Simulation summary

compound & theory & result \\
\hline
isolated Pt adatom on Mo(110) under 1.5% biaxial compressive strain & r²SCAN+rVV10 & d(ad–Mo), shortest, most stable site 2.51 angstrom; vertical adatom height in the most favourable adsorption site, referenced to the clean surface's outermost atom 1.92 angstrom; Bader charge at the most stable site -0.79 e; abs(m$_s$) of the adatom from Hirshfeld partitioning, lowest-energy adsorption site 0.00 Bohr magnetons \\
Zr/β-Mo$_2$N(001) (single adatom, clean surface) & rev-vdW-DF2 & closest Mo separation at the diffusion saddle point (lowest-barrier hop) 2.47 angstrom; saddle-point height over the outermost atom of the clean surface, lowest-energy hopping path 1.62 angstrom; QTAIM (Bader) charge at the saddle point of the lowest-barrier hop 0.78 e; magnitude of the Hirshfeld atomic spin population N↑ − N↓ of the adatom at the easiest hop's saddle point 0.00 Bohr magnetons \\